Simulation summary

Task: estimate the LAK on r2SCAN geometries result for a Ga atom (neighbours O at 1.84, 1.86, 1.86 and 1.88 Å; nearest metal Zn at 2.96 Å; 2.57 Å from the defect) at interstitial H (charge 0; as H on metal; nearest metals Zn at 1.7 Å, In at 2.4 Å, Ga at 2.5 Å, Ga at 2.6 Å and In at 3.0 Å) in amorphous InGaZnO4 (cooled at 3 K/ps) (remark: a learned potential made the glass; the isotropic part lacks core polarization; this form is never the stable one in HSE06).
Answer: ⁶⁹Ga isotropic HFC constant -28.7 MHz, principal ⁶⁹Ga hyperfine coupling constant of smallest magnitude -28.0 MHz, principal value of A(⁶⁹Ga) with the second-largest magnitude -28.9 MHz and principal ⁶⁹Ga HFCC (largest in magnitude) -29.2 MHz